With RPA+rSE@PBEsol//r2SCAN+rVV10, we obtain for H2O adsorbed on a freestanding MoS2 monolayer with one S vacancy per 16 top-layer S sites (molecularly adsorbed at 0.72 per nm²) (remark: not checked against measurements) an adsorption energy (negative if bound) of -0.19 eV.

Calculations on gaseous Rh(C2H4)2 (name: bis(ethylene)rhodium) with r2SCAN-D4//ωB97X-D3(BJ) (remark: not checked against measurements; a ground state's spin is unsure) yield an adiabatic ionisation energy of 6.79 eV.

With ωB97M-V/SMD//B3LYP-D4, we obtain for the aqueous cleavage of the Si-Si bond of SiH(GeH3)(SiH3)-SiH3 (a cluster model of SiGe) by HF (3 further explicit waters, etchant at 1 mol/L, associative path) (remark: this method missed its lab check) a gas-phase electronic energy term in the Gibbs free energy barrier ΔG‡ at 25 °C of 126.1 kJ mol⁻¹, a continuum solvation contribution to ΔG‡ at 25 °C of -44.2 kJ mol⁻¹, a ZPE contribution to ΔG‡ at 25 °C of -6.9 kJ mol⁻¹, a thermal contribution to the activation enthalpy (excluding zero-point energy) at 25 °C of 4.1 kJ mol⁻¹ and a ΔG‡ − ΔH‡ at 25 °C (entropic term, −TΔS‡) of 41.9 kJ mol⁻¹.

With detailed balance with unit sticking on rev-vdW-DF2, we obtain for Ru(Me-amd)2(CO)2 adsorbed on Ru(10-15) (Me-amd: N,N'-dimethylacetamidinate) (remark: this method missed its lab check on binding energies; some starts fell apart, so it may be short-lived) a common logarithm of the desorption rate coefficient k_des in s⁻¹ at 200 °C of -35.1, a common logarithm of the desorption rate coefficient k_des in s⁻¹ at 300 °C of -24.6 and a common logarithm of the desorption rate coefficient k_des in s⁻¹ at 400 °C of -17.2.

With scalar-relativistic LDA, we obtain for the isolated neutral Li–Cs diatomic system (CM-frame energies, classical scattering off the repulsive wall of the lowest electronic state found) (remark: not checked against measurements) a diffusion cross-section Q⁽¹⁾ at E = 100 eV of 2.53 Å², a diffusion cross-section Q⁽¹⁾ at E = 300 eV of 1.27 Å², a diffusion cross-section Q⁽¹⁾ at E = 1000 eV of 0.526 Å² and a diffusion cross-section Q⁽¹⁾ at E = 3000 eV of 0.208 Å².

With DD-RSH-CAM, we obtain for Ta on Sc's site in ScAl7N8 (space group Cm) (an ordered alloy) a highest stable defect charge state of 2 e and a lowest stable defect charge state of -1 e.

Calculations on wurtzite Al0.75Sc0.25N with 8.33% Zn and 8.33% Si on the cation sublattice (cell relaxed to zero stress, single Al28Sc12Si4Zn4N48 SQS, all units switched together via the layered hexagonal phase) with HSE06 on r2SCAN+rVV10 geometries (remark: not checked against measurements) yield a ferroelectric switching barrier of 153.3 meV per formula unit.

Calculations on an O atom (neighbours Zn at 1.95 Å (which has 4 O), Zn at 1.96 Å (4 O), Zn at 1.97 Å (5 O), Zn at 2.08 Å (5 O); 2.37 Å from the defect) at interstitial H (charge 0; as H on metal; nearest metals Zn at 1.9 Å, Zn at 1.9 Å, Zn at 2.8 Å, Ga at 2.9 Å and Ga at 3.4 Å) in Ga-Zn-O in the amorphous phase (Ga:Zn at. ratio 1:2) with DFT-r2SCAN (remark: a learned potential made the glass; the structure isn't a minimum in HSE06; this form is never the stable one in HSE06) yield an integrated s spin density within the atom's PAW sphere of 0.007 electrons and a p-electron spin moment of the atom within its PAW sphere of 0.159 electrons.

Calculations on a 4-layer stack of H-MoTe2 in AbA BcB CaC BcB stacking (sites lettered from the bottom, anions in capitals) with optB86b-vdW (remark: not checked against measurements) yield a V_2 − V_1 (mean electrostatic potential at each layer's atoms, layers numbered from the bottom) of -46.7 mV, a V_3 − V_2 (mean electrostatic potential at each layer's atoms, layers numbered from the bottom) of -52.9 mV and a V_4 − V_3 (mean electrostatic potential at each layer's atoms, layers numbered from the bottom) of 42.3 mV.

With PBE0-D3(BJ), we obtain for the gas-phase reaction PtCl2(tmeda) → PtCl2 + tmeda (tmeda: tetramethylethylenediamine) a Pt-N bond length to the leaving ligand in the reactant of 2.089 Å, a cumulative Wiberg-Mayer bond order of the leaving ligand to the remaining fragment of 0.75, a q_Bader(leaving ligand) in the reactant of 0.45 e and an electronic bond dissociation energy without fragment relaxation of 510 kJ mol⁻¹.

Calculations on gaseous Te(SiMe3)2 (name: bis(trimethylsilyl)tellurium) with ωB97M-V//ωB97X-D3(BJ) (remark: not checked against measurements) yield a VIE of 7.65 eV and an adiabatic ionisation energy of 7.30 eV.

With r2SCAN+rVV10, we obtain for the band of the Ge-Cl stretch of Cl bonded to Ge (one mode per cell) at the reacting site after the step SiH3Cl(g) → SiH3* + Cl* (at the two atoms of one dimer (bare Ge and bare Ge)) on Si(001)-(2×1) slab with the remaining surface sites passivated by hydrogen (A_cell = 2.4 nm²) (remark: not checked against measurements; this method's intensities are noisy on Si and Ge, and weak ones by twofold or more; the product may have lower forms) an infrared intensity per cell for polarization perpendicular to the surface of 13 km/mol.

With rev-vdW-DF2, we obtain for the reaction H2O* + O* → 2 OH* on Si-terminated tetragonal MoSi2(112) a length of the breaking O-H bond in the transition state of 1.16 Å, a H-O separation at the saddle point for the nascent bond of 1.31 Å, a magnitude of the TS imaginary frequency with the slab atoms held fixed of 476 cm^-1 and a total net Bader charge of the adsorbed species in the TS geometry of -1.67 e.

Calculations on a surface Ni atom (bonded to H and 4 Si, and to Si of the adsorbate; 0.1 Å above the adsorbate-free surface's top heavy atom) beside reacted SiH4 (split into SiH3 (on Ni and Si) and H (on Si)) on clean NiSi(010) (Pnma setting, b the shortest axis) (0.89 nm⁻² coverage) with RPBE ΔSCF on r2SCAN+rVV10 geometries (remark: its lab check passed, but had no case like this; the thin slab distorts; the surface is metastable, as it has a lower form; its calibration, in a metal, may not carry over; other products may be lower) yield a Ni 2p3/2 binding energy (referenced to the Fermi level, calibrated to one measured line) of 853.19 eV.

With r2SCAN+rVV10, we obtain for one HCl molecule in hydrogen-free a-SiOC containing 9 at.% carbon (Si42C10O64 cell) (single-cell bottleneck in a ring containing 7 silicon and 7 oxygen atoms, center-to-nearest-atom distance 2.33 Å in the pristine glass, closest approach 2.19 Å between H and O, evaluated at the transition state) (remark: the glass is a bond-switching model; for the intact gas, which may also react with the glass) a QTAIM charge of the molecule of 0.02 e, a molecular bond length of 1.279 Å, a maximum atomic displacement of the glass of 0.36 Å and a ΔE_strain of the amorphous host of 0.53 eV.

With LAK on r2SCAN geometries, we obtain for an O atom (neighbours Ga at 1.84 Å (which has 4 O), Zn at 1.89 Å (2 O), Zn at 1.98 Å (4 O); 3.25 Å from the defect) at an O vacancy holding one H (charge +1; as H on metal; the missing O was bonded to 1 Ga and 2 Zn; nearest metals Zn at 1.8 Å, Zn at 2.6 Å, Ga at 3.5 Å, Zn at 3.6 Å and Zn at 3.6 Å) in amorphous InGaZnO4 (remark: such values missed their lab check; a learned potential made the glass; includes a lasting rearrangement of the glass) a ¹⁷O quadrupolar coupling constant C_Q of 3.32 MHz and a ηQ of 0.70.

Calculations on a surface Hf atom (bonded to 6 O, and to O of the adsorbate; 1.8 Å below the adsorbate-free surface's top heavy atom) beside intact adsorbed H2O on hydroxylated monoclinic HfO2(-111), with 2.3 terminal OH and 2.3 bridging OH per nm² (coverage 0.76 per nm²) with r2SCAN on r2SCAN+rVV10 geometries yield a Bader charge on Hf in the ground state of 2.67 e and a Bader charge of Hf with the core hole (hole charge included) of 2.81 e.

With PBEsol on r2SCAN+rVV10 geometries, we obtain for perovskite NaTaO3 ((001) film at -2% biaxial strain, space group Pnma, pseudocubic axes a ≤ b) (remark: not checked against measurements) a mean Born effective charge Z*aa of O of -3.10 e, an avg. O Born effective charge (BEC, bb component) of -3.10 e and a Born effective charge along c averaged over all O ions of -3.11 e.

Calculations on the reaction O-H* + Ru(EtCp)2 → O-Ru(EtCp)* + EtCpH (Ru(EtCp)2 = bis(ethylcyclopentadienyl)ruthenium) at a full inhibitor layer of pivalic acid (bound by tBuCOOH + OH* → C5H9O2* + H2O; 2.8 per nm²), less one molecule per cell, on amorphous SiO2 film surface with an areal OH density of 4.1/nm² (slab cell with a surface area of 1.45 nm²) with r2SCAN+rVV10 (remark: an unconfirmed saddle; one patch of a glass that a learned potential made; the slab has a lower form) yield a Bader partial charge on the reacting O atom in the transition-state structure of -1.46 e, a Bader partial charge on the reacting H atom in the transition-state structure of 0.48 e, a Bader partial charge on the reacting Ru atom in the transition-state structure of 0.79 e and a Bader partial charge on the reacting C atom in the transition-state structure of -0.20 e.

With r2SCAN+rVV10, we obtain for the etch step *Sr + *OH + HF(g) → *Sr-F + H2O(g) (HF turning OH into H2O, with its F going to Sr; once the site has reacted with 1 HF) on bare (001) face of tetragonal-phase SrTiO3, terminated by a SrO plane (A = 1.21 nm² per surface cell) (remark: not checked against measurements; a higher saddle may lie on the way; a lower path may exist; the saddle covers only a later part of the step) an activation barrier relative to the initial state of 0.18 eV, an energy of the transition state relative to the isolated reactants of -1.12 eV and an overall barrier including desorption (largest rise from any state to a later one) of 1.06 eV.

Calculations on a substitutional osmium impurity at the silicon site (Os_Si) in beta-trisilicon tetranitride (spin magnetic moments of 0 and 1 μB in charge states -2 and -3, respectively) with DFT-r2SCAN (remark: one charge is never the lowest (negative U); the spin is unsure; this method missed its lab check) yield a (2−/3−) level relative to the valence band maximum of 3.48 eV and a (2−/3−) level's depth below the conduction band minimum of 1.51 eV.

Calculations on the Frank partial of vacancy type in Ge (space group Fd-3m) (Burgers vector 1/3⟨111⟩, line along ⟨110⟩, fault plane (111), lowest core structure found, dipole array with cores 16 Å apart) with DFT-r2SCAN (remark: not checked against measurements) yield a Kb²/4π of 0.376 eV/Å and an excess volume per unit length, ΔV/L of 4.0 Å³/Å.

Calculations on the elementary step hfac* → CF3C(O)CC(CF3)O* + H* over Rh(211) (hfac: hexafluoroacetylacetonate) with RPBE//rev-vdW-DF2 (remark: the top lies below the separated reactants or products) yield a transition-state energy relative to the adsorbed reactant of 0.29 eV.

With DFT-HSE06, we obtain for interstitial O in amorphous In-Ga-Zn oxide (In:Ga:Zn = 1:1:4) (at a site where it rests at charge 0 as a peroxide ion, with O bonded to Zn at 1.94 Å, Zn at 2.02 Å, Zn at 2.26 Å, and O bonded to In at 2.11 Å, In at 2.19 Å) (remark: a learned potential made the glass; not checked against measurements, and a related check on crystals missed; one site in one model) a (0/2−) level relative to the valence band maximum of 1.58 eV.

Calculations on an In atom (bonded to 6 O at 2.09 to 2.31 Å; 2.2 Å into the amorphous InGaZnO4 from the interface) in a stack of amorphous SiO2/amorphous InGaZnO4 heterostructure with DFT-HSE06 (remark: one small model of the interface) yield a ground-state intrinsic atomic orbital (IAO) charge on the indium atom of 1.27 e.

With harmonic transition-state theory on optB88-vdW//rev-vdW-DF2, we obtain for the reaction Ti(N(CH3)2)Cp(NH)* → Ti(N(CH3)2)(Cp)* + NH* on N/Ti-terminated TiN(100) (remark: the same calculation in rev-vdW-DF2 missed its lab check on barriers) a base-10 logarithm of the forward reaction rate constant in s⁻¹ at 200 °C of -11.7, a base-10 logarithm of the forward reaction rate constant in s⁻¹ at 300 °C of -7.3, a base-10 logarithm of the forward reaction rate constant in s⁻¹ at 400 °C of -4.1 and a log10 of the reverse rate constant in s⁻¹ at 300 °C, per site at unit coverages of 8.2.

Calculations on C2H4 at the OH-terminated 4H-SiC(0001) surface, one OH per topmost Si (molecularly adsorbed at 1.02 per nm²) with rev-vdW-DF2//r2SCAN+rVV10 (remark: not checked against measurements; an idealized termination) yield an adsorption energy (negative if bound) of -0.18 eV.

With LAK on r2SCAN geometries, we obtain for gallium-doped P6₃mc ZnO with 1.39% substitution on the zinc sublattice (5.9×10²⁰ dopant atoms/cm³) (neutral dopants in a periodic supercell, undoped r2SCAN lattice parameters, without SOC) (remark: not checked against measurements) a VBM shift upon doping, with host-core alignment of -0.023 eV, a Bloch spectral weight of the VB edge of 97 %, a percentage contribution of gallium to the valence band maximum (VBM) of 0.0 %, a shift of the conduction band minimum on doping, referenced to the host atomic cores of -0.046 eV, a remaining spectral weight at the bottom of the conduction band of 99 % and a Ga character at the bottom of the conduction band of 1.3 %.

Calculations on a substitutional tantalum impurity at the yttrium site (Ta_Y) in Y3Al5O12 garnet with DFT-HSE06 (remark: spin-orbit coupling matters here, and is left out; less sure for a partly filled d or f shell; the carriers may be the host's own; a charge may not be stable; the host's gap may be too narrow) yield a (0/−) level relative to the valence band maximum of 6.13 eV and a (0/−) level's depth below the conduction band minimum of 0.16 eV.

Calculations on Pt in place of one W atom 1.5 Å below the W(100) surface with rev-vdW-DF2 yield a vertical offset of Pt above the highest atoms of the clean substrate of -1.00 Å, a displacement Δr of Pt from its nominal lattice site of 0.47 Å, a nearest-neighbor Pt–W distance of 2.80 Å, a Bader charge on Pt of -1.05 e and a largest shift in a host atom's position of 0.61 Å.

With rev-vdW-DF2//r2SCAN+rVV10, we obtain for the reaction C6H4N3* + H2 → benzotriazole + H* at a full inhibitor layer of benzotriazole (bound by benzotriazole + OH* → C6H4N3* + H2O; 3.6 per nm²) on amorphous Al2O3 film surface with an areal OH density of 7.2/nm² (slab cell with a surface area of 1.11 nm²) (remark: r2SCAN+rVV10 missed its lab check on layers' densities and losses; includes a surface proton's move; one patch of a glass that a learned potential made; other bonds change too; the slab has a lower form) an Ea from the adsorbed state of 1.70 eV.

Calculations on amorphous In2O3 (a-In2O3) (pristine structure from quench run 1) with LAK ΔSCF on r2SCAN geometries (remark: such values missed their lab check; a learned potential made the glass) yield a change in the site-averaged binding-energy spacing ΔEB(O 1s − In 3d) on going from crystalline In2O3 to the sample of -0.14 eV.